First-principles data

Mo2ReSe6 (Cm), sheet, 1 layer by r2SCAN+SOC => workfunction 4.12 eV
orthorhombic Mn3 Ni4 Pt4 (Immm, No. 71) by DFT (PBEsol) => electronic DOS in a window of about ±0.4 eV centered on the Fermi energy 1.354 states/eV per atom, spin polarisation near the Fermi level 31.99 %, largest local spin magnetic moment μ_spin 3.130 Bohr magnetons
(100) orthorhombic Ba1 Si1 Sr1 surface (Pnma, No. 62), 8.4 Å thick layer by r2SCAN+SOC (remark: doubtful: it includes the strain energy of another functional's geometry) => specific surface energy 0.54 J/m²
hexagonal Ag2 Au3 In3 (P6_3/mcm, No. 193), Ag-site Zn (ZnAg), 1 in every 8 substituted by DFT (PBEsol) => substitution energy E_sub -0.05 eV
tetragonal Al5 Ir1 Ti1 (P4/mmm, No. 123), neutral Ti-on-Al antisite (TiAl) (11-fold site), pure-element reservoirs, 28-atom supercell by r2SCAN meta-GGA => formation energy E_f 0.21 eV
orthorhombic Nb1 Re1 Se8 W2 (Imm2, No. 44), neutral W-on-Se antisite (WSe) (site 1 of 4), supercell size: 24 atoms by vdW-DF-cx => calculated maximum gap around the Fermi energy 0.504 eV, calculated ε(lowest unoccupied) − ε(highest occupied) 0.000 eV
orthorhombic B2 Ni3 Pt1 (Fmm2, No. 42) by MS-B86bl => electronic DOS in a window of about ±0.4 eV centered on the Fermi energy 0.599 states/eV per atom
hexagonal B8 Nb7 Ru6 (P6/m, No. 175), B-site Al (AlB) (6-fold site), 1 in every 16 substituted by r2SCAN meta-GGA => lattice constant a 9.567 Å, length of lattice vector c 3.158 Å, average distance from the dopant site to its 6 nearest neighbors 2.390 Å, per-atom volume change ΔV/V0 1.937 %
(100) monoclinic ordered Sn0.25Ge0.75 surface (P2/m, No. 10), H-capped slab of thickness 13.6 Å by r2SCAN meta-GGA (remark: doubtful: a label or description may not fit the structure that was computed) => ionization energy 4.41 eV
(11-20) rhombohedral I2 K1 Tl1 surface (R-3m, No. 166), 12.3 Å thick layer by r2SCAN meta-GGA => electron affinity χ 2.14 eV
cubic Cu7 P1 (Fm-3m, No. 225), neutral H interstitial (H_i), supercell size: 32 atoms by HSEsol => electronic DOS in a window of about ±0.4 eV centered on the Fermi energy 0.212 states/eV per atom
BaInAs (Pnma) by HSE06 hybrid DFT (remark: doubtful: it includes the strain energy of another functional's geometry) => ΔEf -0.94 eV atom⁻¹
orthorhombic Br1 Te1 Y1 (Pmmn, No. 59), ultrathin sheet, 1L by mBEEF (remark: doubtful: it includes the strain energy of another functional's geometry) => ΔEf -1.88 eV atom⁻¹
orthorhombic Co1 Ge4 Hf1 Pd5 (Amm2, No. 38) by PET-OMat-S (machine-learned potential) => Voigt–Reuss–Hill shear modulus 38.45 GPa, VRH Young's modulus 106.1 GPa, highest Γ-point phonon frequency of the simulation cell 276.2 cm-1, Poisson's ratio (Voigt–Reuss–Hill average) 0.379, longitudinal wave speed cL in a polycrystal 4.413 km/s, vt (polycrystal) 1.947 km/s
(010) monoclinic Cs2 Se4 Sn2 Sr1 surface (C2/m, No. 12), 6.3 Å thick layer by r2SCAN meta-GGA (remark: doubtful: the cells may differ in a second way, such as a distortion that only some of them made, so their differences needn't come from the stated change) => electron affinity χ 2.47 eV
(100) tetragonal As2 Fe1 Rh1 Sr1 surface (I-4m2, No. 119), 6.0 Å thick layer by PBEsol+DMFT => max. long-lived d moment (PM state) 2.098 Bohr magnetons, largest equal-time local magnetic moment of any d shell 2.426 Bohr magnetons
tetragonal Co3 Ir1 Mg4 Sn4 (I-42m, No. 121) by DFT (PBEsol) => mass per unit volume 7.160 g/cm3, mean nearest-neighbour (NN) spacing 2.621 Å, lattice constant a 5.899 Å, length of lattice vector c 12.54 Å, avg. distance from Co to its 12 NNs 2.759 Å, avg. distance from Ir to its 12 NNs 2.778 Å
rhombohedral Ga4 Mn1 (R-3m, No. 166), Mn-site Cu (CuMn), 1 in every 6 substituted by DFT (PBEsol) => electronic DOS in a window of about ±0.4 eV centered on the Fermi energy 0.448 states/eV per atom, spin polarisation near the Fermi level 11.24 %, net μ_spin per cell 2.942 Bohr magnetons, largest local spin magnetic moment μ_spin 1.250 Bohr magnetons
PtAu4 (I4/m), neutral Au vacancy, 30-atom cell, Pt-rich by r2SCAN meta-GGA => formation energy E_f 0.73 eV
(010) orthorhombic Cu2 La2 O5 surface (Pbam, No. 55), 20.8 Å thick layer by MACE-MPA-0 (machine-learned potential) => specific surface energy 0.49 J/m²
CuAgCdI4 (C2) by r2SCAN meta-GGA => calculated energy band gap 1.80 eV
(110) tetragonal Ir1 V8 surface (I4/mmm, No. 139), 12.6 Å thick layer by HISS => workfunction 4.97 eV
rhombohedral Al3 Au1 Zr2 (R-3m, No. 166), neutral Al vacancy (VAl), pure-element reservoirs, 48-atom supercell by r2SCAN meta-GGA => formation energy E_f 2.82 eV
rhombohedral Au1 Co2 Si4 (R-3m, No. 166), Si-site As (AsSi) (10-fold site), 1 in every 16 substituted by DFT-LDA => electronic DOS in a window of about ±0.4 eV centered on the Fermi energy 0.380 states/eV per atom
Ga5AlN3As3 (P31m), (10-10) surface, 16.0 Å film by r2SCAN+SOC (remark: doubtful: it includes the strain energy of another functional's geometry) => specific surface energy -0.26 J/m²
AgAl7 (R-3m) by HSEsol => electronic DOS in a window of about ±0.2 eV centered on the Fermi energy 0.326 states/eV per atom
trigonal Ca3 O9 Sc1 Ti2 (P-3m1, No. 164) by SevenNet-0 (machine-learned potential) => highest Γ-point phonon frequency of the simulation cell 810.0 cm-1
(11-20) hexagonal Ag1 Au1 Cs2 Te2 surface (P-6m2, No. 187), 4.7 Å thick layer by DFT (PBEsol) => specific surface energy 0.20 J/m²
(10-10) beta-beryllium nitride surface, 7.4 Å thick layer by SCAN+rVV10 => ionization energy 5.25 eV
Ge6TeSe5 (Cm) by SevenNet-0 (machine-learned potential) => ΔEf -0.22 eV atom⁻¹
cubic Ga1 Se4 Ta4 Te4 (F-43m, No. 216), Ga-site Al (AlGa), 1 in every 4 substituted by DFT (PBEsol) => substitution energy E_sub -0.14 eV
tetragonal ordered SrHf0.5Ti0.5O3 (I4/m, No. 87) by MVS (remark: doubtful) => reciprocal of the direction-averaged inverse hole effective mass 1.728 m₀